First-principles data

* CuAs2O6 (C2/m, monoclinic): r2SCAN and HSE06 highest polar longitudinal frequency 781 cm-1
* NbBO4 (I41/amd, tetragonal): r²SCAN highest polar longitudinal frequency 1143 cm-1
* CaSc2TiO6 (R3, rhombohedral): r²SCAN highest polar longitudinal frequency 736 cm-1
* SrCa3Hf4O12 (Pm): r²SCAN highest polar longitudinal frequency 798 cm-1
* CsTiP2O7 (P21/c, monoclinic): r2SCAN+U and HSE06 highest polar longitudinal frequency 1243 cm-1
* SrHfV2O8 (C2/m, monoclinic): r²SCAN highest polar longitudinal frequency 995 cm-1
* BGSe (BaGa4Se7) (Pc, monoclinic): r2SCAN and r2SCAN+rVV10 highest polar longitudinal frequency 299 cm-1
* Sr2NdBiO6 (P21/c): r²SCAN highest polar longitudinal frequency 626 cm-1
* BaMgTe2O7 (Ama2, orthorhombic): r²SCAN highest polar longitudinal frequency 813 cm-1
* LaIrF6 (Fm-3m): r²SCAN (remark: has imaginary modes) highest polar longitudinal frequency 606 cm-1
* brownmillerite-type Ca2Cr2O5: r2SCAN+U and HSE06 highest polar longitudinal frequency 784 cm-1
* potassium thiocyanate (KSCN) (Pbcm, orthorhombic): r²SCAN highest polar longitudinal frequency 2099 cm-1
* MgNiO2 (I41/amd, tetragonal): r2SCAN+U and HSE06 highest polar longitudinal frequency 666 cm-1
* Ba(ClO3)2 (Fdd2): r²SCAN highest polar longitudinal frequency 1079 cm-1
* Er2CdS4 (Fd-3m, cubic): r²SCAN highest polar longitudinal frequency 325 cm-1
* Ag3TaTe4 (P-43m, cubic): r2SCAN and r2SCAN+rVV10 highest polar longitudinal frequency 201 cm-1
* alpha-FeP4 (P21/c): r²SCAN highest polar longitudinal frequency 521 cm-1
* Bi2CrO6 (Aea2, orthorhombic): r²SCAN highest polar longitudinal frequency 993 cm-1
* rubidium vanadyl phosphate (RbVO(PO4)) (P212121, orthorhombic): r2SCAN+U and HSE06 highest polar longitudinal frequency 1172 cm-1
* Cu2ZrSe3 (C2/m): r²SCAN highest polar longitudinal frequency 281 cm-1
* Ni2PdTiO6 (R3, rhombohedral): r2SCAN+U and HSE06 highest polar longitudinal frequency 736 cm-1
* Ba4In2Te2Se5 (P4/mbm, tetragonal): r2SCAN and r2SCAN+rVV10 highest polar longitudinal frequency 239 cm-1
* K6CoSe4 (P63mc, hexagonal): r2SCAN+rVV10 and HSE06 highest polar longitudinal frequency 217 cm-1
* Zn(HSeO3)2·2H2O (P21/c, monoclinic): r2SCAN and r2SCAN+rVV10 highest polar longitudinal frequency 3555 cm-1
* gadolinium aluminum garnet (Gd3Al5O12) (Ia-3d, cubic): PBEsol highest polar longitudinal frequency 817 cm-1
* Cs2ZnI4 (Pnma): r2SCAN and r2SCAN+rVV10 highest polar longitudinal frequency 194 cm-1
* SrNi2F6 (P-31m): r2SCAN+U and HSE06 highest polar longitudinal frequency 502 cm-1
* Lu(SeO3)F (P21/m, monoclinic): r²SCAN highest polar longitudinal frequency 907 cm-1
* RhSeF (C2/m, monoclinic): r2SCAN and r2SCAN+rVV10 highest polar longitudinal frequency 407 cm-1
* CaAu2F8 (I422, tetragonal): r²SCAN highest polar longitudinal frequency 631 cm-1
* AgRuF6 (R-3): r2SCAN and HSE06 highest polar longitudinal frequency 696 cm-1
* K2CuVSe4 (Fddd, orthorhombic): r2SCAN and r2SCAN+rVV10 highest polar longitudinal frequency 393 cm-1